Formula  Case  Theory  Remark  Zn 2p3/2 BE (vs. E_vac of the adsorbate-free surface, one-point calibration to experiment) [eV]
adsorbate-free wurtzite-type ZnO(10-10)  surface Zn atom (bonded to 3 O, and to O of the adsorbate; level with the adsorbate-free surface's top heavy atom) beside the adsorbed product of the step MeOH → OMe* + H* (MeOH dissociates at a bond to H), adsorbed at a surface density of 0.75 × 10¹⁴ per cm²  PBEsol ΔSCF on r²SCAN+rVV10 geometries  its calibration, in a metal, may not carry over; the product may have lower forms  1026.60